Simulation summary

We ran DFT (r2SCAN) on an O atom (bonded to 2 In and 1 Ga at 1.88 to 2.16 Å) in amorphous InGaZnO4 of low density (5.53 g/cm³) (defect-free, quenched sample 8) (remark: such values missed their lab check; a learned potential made the glass) and found that its quadrupole coupling C_Q of ¹⁷O is 6.87 MHz and its field-gradient asymmetry η is 0.10.
When an O atom (bonded to 3 In and 1 Ga; to 4 In and 1 Ga without the defect; 3.21 Å from the defect) at an O vacancy holding two H (charge 0; as two H on metals; the missing O was bonded to 4 In; nearest metals In at 2.1 Å, In at 2.2 Å, In at 2.6 Å, In at 2.6 Å and In at 3.5 Å) in amorphous indium-gallium oxide (2:1 In:Ga) is calculated with LAK on r²SCAN geometries (remark: such values missed their lab check; a learned potential made the glass), the quadrupole coupling C_Q of ¹⁷O is 1.86 MHz.
When an O atom (bonded to 3 In; 3.67 Å from the defect) at interstitial H (charge -1; as a hydroxyl; nearest metals In at 2.5 Å, In at 2.5 Å, In at 2.8 Å, In at 3.0 Å and In at 3.1 Å) in amorphous indium-gallium oxide (3:1 In:Ga) is calculated with LAK on r²SCAN geometries (remark: such values missed their lab check; a learned potential made the glass; it may ionize in a larger cell; metals trap two of the electrons, and in HSE06 such forms are almost never as stable as charge +1; includes a lasting rearrangement of the glass), the quadrupole coupling C_Q of ¹⁷O is 4.45 MHz.
We ran LAK on r²SCAN geometries on an O atom (bonded to 2 In and 2 Zn; 3.85 Å from the defect) at an O vacancy (charge +2; the missing O was bonded to 3 In; nearest metals In at 2.1 Å, In at 2.2 Å, In at 2.6 Å, In at 2.7 Å and Zn at 3.6 Å) in non-crystalline In–Ga–Zn oxide with [In]:[Ga]:[Zn] = 3:1:2 (remark: such values missed their lab check; a learned potential made the glass; the sign means little, as η is near 1) and found that its quadrupole coupling C_Q of ¹⁷O is 1.82 MHz.
When an O atom (bonded to 1 In, 1 Ga and 1 Zn at 1.89 to 2.08 Å) in amorphous In-Ga-Zn oxide (In:Ga:Zn = 1:1:2) (defect-free, quenched sample 5) is calculated with r²SCAN with semicore states (remark: such values missed their lab check; a learned potential made the glass; the sign means little, as η is near 1), the quadrupole coupling C_Q of ¹⁷O is 4.21 MHz.
We ran DFT (r2SCAN) on an O atom (bonded to 1 In and 3 Zn; 3.78 Å from the defect) at an O vacancy (charge +2; the missing O was bonded to 2 In and 2 Zn; nearest metals Zn at 2.3 Å, In at 2.4 Å, Zn at 2.5 Å, In at 2.6 Å and Zn at 3.0 Å) in amorphous In-Ga-Zn oxide (In:Ga:Zn = 5:1:6) (remark: such values missed their lab check; a learned potential made the glass) and found that its quadrupole coupling C_Q of ¹⁷O is -1.54 MHz and its field-gradient asymmetry η is 0.27.
When an O atom (bonded to 3 In and 1 Zn; 2.57 Å from the defect) at an O vacancy holding one H (charge +1; as H on metal; the missing O was bonded to 3 In and 1 Zn; nearest metals Zn at 1.9 Å, In at 2.1 Å, In at 2.2 Å, In at 2.4 Å and In at 3.6 Å) in non-crystalline In–Ga–Zn oxide with [In]:[Ga]:[Zn] = 4:1:1 is calculated with LAK on r²SCAN geometries (remark: such values missed their lab check; a learned potential made the glass), the quadrupole coupling C_Q of ¹⁷O is 4.23 MHz.
When an O atom (bonded to 1 In, 1 Ga and 1 Zn; 3.08 Å from the defect) at an O vacancy holding two H (charge +2; as one H on metal and a hydroxyl; the missing O was bonded to 2 Ga and 1 Zn; nearest metals Ga at 1.9 Å, Ga at 2.0 Å, Zn at 2.9 Å, Ga at 3.3 Å and Ga at 3.3 Å) in non-crystalline In–Ga–Zn oxide with [In]:[Ga]:[Zn] = 1:3:2 is calculated with HSE06 on r²SCAN geometries (remark: such values missed their lab check; a learned potential made the glass), the quadrupole coupling C_Q of ¹⁷O is 5.30 MHz.
When an O atom (bonded to 1 Ga and 3 Zn at 1.92 to 2.28 Å) in amorphous In-Ga-Zn oxide (In:Ga:Zn = 1:3:6) (defect-free, quenched sample 2) is calculated with HSE06 on r²SCAN geometries (remark: such values missed their lab check; a learned potential made the glass; the sign means little, as η is near 1), the quadrupole coupling C_Q of ¹⁷O is 3.73 MHz.
When an O atom (bonded to 3 Ga at 1.86 to 1.91 Å) in a-Ga2O3 (defect-free, quenched sample 1) is calculated with DFT (r2SCAN) (remark: such values missed their lab check; a learned potential made the glass), the quadrupole coupling C_Q of ¹⁷O is 4.42 MHz and the field-gradient asymmetry η is 0.19.
When an O atom (bonded to 4 In at 2.17 to 2.49 Å) in a-In2O3 (defect-free, quenched sample 2) is calculated with HSE06 on r²SCAN geometries (remark: such values missed their lab check; a learned potential made the glass), the quadrupole coupling C_Q of ¹⁷O is 1.64 MHz.
We ran HSE06 on r²SCAN geometries on an O atom (bonded to 4 In; 3.28 Å from the defect) at interstitial H (charge -1; as a hydroxyl; nearest metals In at 2.7 Å, In at 2.7 Å, In at 2.9 Å, In at 3.1 Å and Zn at 3.1 Å) in amorphous indium-zinc oxide (1:1 In:Zn) (remark: such values missed their lab check; a learned potential made the glass; it may ionize in a larger cell; metals trap two of the electrons, and in HSE06 such forms are almost never as stable as charge +1; includes a lasting rearrangement of the glass) and found that its quadrupole coupling C_Q of ¹⁷O is -1.10 MHz.
We ran LAK on r²SCAN geometries on an O atom (bonded to 3 In and 1 Zn at 1.97 to 2.20 Å) in non-crystalline In–Ga–Zn oxide with [In]:[Ga]:[Zn] = 5:1:3 (defect-free, quenched sample 1) (remark: such values missed their lab check; a learned potential made the glass) and found that its quadrupole coupling C_Q of ¹⁷O is 1.27 MHz.
We ran DFT (r2SCAN) on an O atom (bonded to 3 In and 1 Zn at 2.06 to 2.20 Å) in non-crystalline In–Ga–Zn oxide with [In]:[Ga]:[Zn] = 4:2:3 (defect-free, quenched sample 1) (remark: such values missed their lab check; a learned potential made the glass) and found that its quadrupole coupling C_Q of ¹⁷O is 1.92 MHz and its field-gradient asymmetry η is 0.41.
When an O atom (bonded to 3 In and 1 Ga at 1.92 to 2.28 Å) in non-crystalline In–Ga–Zn oxide with [In]:[Ga]:[Zn] = 1:2:1 (defect-free, quenched sample 1) is calculated with DFT (r2SCAN) (remark: such values missed their lab check; a learned potential made the glass), the quadrupole coupling C_Q of ¹⁷O is -2.66 MHz and the field-gradient asymmetry η is 0.57.
We ran r²SCAN with semicore states on an O atom (bonded to 3 In at 2.06 to 2.12 Å) in amorphous indium-zinc oxide (2:1 In:Zn) (defect-free, quenched sample 2) (remark: such values missed their lab check; a learned potential made the glass) and found that its quadrupole coupling C_Q of ¹⁷O is 3.88 MHz.
When an O atom (bonded to 3 Ga; 3.78 Å from the defect) at interstitial H (charge +1; as a hydroxyl; nearest metals Ga at 2.4 Å, Ga at 2.4 Å, Ga at 2.7 Å, Ga at 2.8 Å and Ga at 3.0 Å) in amorphous indium-gallium oxide (1:2 In:Ga) is calculated with DFT (r2SCAN) (remark: such values missed their lab check; a learned potential made the glass; includes a lasting rearrangement of the glass), the quadrupole coupling C_Q of ¹⁷O is 5.57 MHz and the field-gradient asymmetry η is 0.53.
When an O atom (bonded to 3 In and 1 Zn at 1.93 to 2.51 Å) in non-crystalline In–Ga–Zn oxide with [In]:[Ga]:[Zn] = 2:1:1 (defect-free, quenched sample 1) is calculated with LAK on r²SCAN geometries (remark: such values missed their lab check; a learned potential made the glass), the quadrupole coupling C_Q of ¹⁷O is -3.33 MHz.
When an O atom (bonded to 3 In at 2.07 to 2.09 Å) in amorphous indium-zinc oxide (5:1 In:Zn) (defect-free, quenched sample 2) is calculated with DFT (r2SCAN) (remark: such values missed their lab check; a learned potential made the glass), the quadrupole coupling C_Q of ¹⁷O is 4.54 MHz and the field-gradient asymmetry η is 0.36.
We ran LAK on r²SCAN geometries on an O atom (bonded to 1 In and 2 Ga at 1.83 to 2.12 Å) in non-crystalline In–Ga–Zn oxide with [In]:[Ga]:[Zn] = 2:2:1 (defect-free, quenched sample 4) (remark: such values missed their lab check; a learned potential made the glass) and found that its quadrupole coupling C_Q of ¹⁷O is 4.50 MHz.
We ran HSE06 on r²SCAN geometries on an O atom (bonded to 1 In and 3 Zn at 1.90 to 2.18 Å) in non-crystalline In–Ga–Zn oxide with [In]:[Ga]:[Zn] = 2:1:3 (defect-free, quenched sample 1) (remark: such values missed their lab check; a learned potential made the glass) and found that its quadrupole coupling C_Q of ¹⁷O is 3.17 MHz.
We ran LAK on r²SCAN geometries on an O atom (bonded to 1 In, 1 Ga and 1 Zn; 2.18 Å from the defect) at interstitial H (charge +1; as a hydroxyl; nearest metals Ga at 2.3 Å, Zn at 2.4 Å, Ga at 2.5 Å, Ga at 2.9 Å and In at 3.3 Å) in non-crystalline In–Ga–Zn oxide with [In]:[Ga]:[Zn] = 2:1:2 (remark: such values missed their lab check; a learned potential made the glass; includes a lasting rearrangement of the glass) and found that its quadrupole coupling C_Q of ¹⁷O is 4.79 MHz.